Calculated properties

Within DFT (r2SCAN), the (02-21) surface plane of GaIrSi6 in R-3 is found to have a vacuum work function of 4.52 eV. Within hybrid DFT (HSE06), InZn2OF5 in Cmmm is found to have a theoretical band gap E_g of 3.52 eV. Within HSE06 with spin-orbit coupling where it matters, at 300 K, BaTl2Te2 in R-3m is found to have a HSE06 hole DOS mass of 0.31 m0 and an electron density-of-states effective mass (HSE06) of 1.74 m0. Within AMSET without the carriers' screening of phonons (r2SCAN's bands fitted to HSE06's, with spin-orbit coupling), Bi2Mg3 in I-42d (temperature: 600, bands: hse06, carriers: holes, doping: 19) is found to have an AMSET-predicted Seebeck coefficient α at n_h = 10¹⁹ cm⁻³ and T = 600 K of 337 μV/K, a (S²σ)_max for hole doping (AMSET, T = 600 K) of 15.7 μW/(cm K²), a maximum p-type power factor along the best axis at 600 K from AMSET of 16.4 μW/(cm K²), a ratio of the maximum p-type power factor along the best axis to the worst-axis power factor at the same carrier concentration (AMSET, 600 K) of 1.1 and a ZT_max (p-type, T = 600 K, κ_ph assumed) of 0.59.